First-principles data

Cd₃S₂Se in #5, constrained to the Hg₃S₂Se lattice
functional: PBE+D3(BJ)
average nearest-neighbour interatomic distance: 2.617 Å
⟨d_NN⟩ (Cd site, 2-fold coordination): 2.618 Å

AgCuAl in Imm2
functional: GGA-PBE
mean density of states in a window of roughly ±0.2 eV centred on E_F: 0.231 states/eV per atom
mean Fermi velocity ⟨v_F⟩: 10.93 10⁵ m/s

AuFeOS in #160
functional: rev-vdW-DF2
remark: doubtful: the average over energy may be far from the value at the Fermi level itself, and can even change the other way
mean density of states in a window of roughly ±0.2 eV centred on E_F: 0.416 states/eV per atom
mean Fermi velocity ⟨v_F⟩: 2.885 10⁵ m/s
spin polarization near the Fermi level: -26.10 %

rock-salt ScN in #225
functional: GGA-PBE
mean density of states in a window of roughly ±0.2 eV centred on E_F: 0.022 states/eV per atom
Hill-averaged shear modulus G_H: 155.8 GPa
Young's modulus E in the Hill approximation: 370.9 GPa
C11: 389.4 GPa
C12: 105.0 GPa
C44: 165.5 GPa

MgGa2Se4 in I-42m
functional: PET-OMat-S (machine-learned potential)
bulk modulus K: 35 GPa

MnAg2Sn in Fm-3m
functional: r2SCAN+rVV10
mean density of states in a window of roughly ±0.2 eV centred on E_F: 0.243 states/eV per atom
mean Fermi velocity ⟨v_F⟩: 9.010 10⁵ m/s
spin polarization near the Fermi level: -23.80 %
largest single-site spin moment (m_max): 4.238 μ_B

Hg4S2SeTe in P3m1, P3m1 order with 40% unlike pairs
functional: GGA-PBE
average volume per atom: 30.3 Å3/atom

ilmenite NaSbO3 in R-3, +1% biaxial strain in the (0001) plane
functional: DFT-LDA
remark: doubtful
harmonic mean of the directional hole effective masses: 4.300 mₑ